Crystal	Symmetry	Method	Mean distance from the Ir site to its 10 nearest neighbours [Å]
Pt2IrNiSi4	Pm, no. 6	r2SCAN	2.607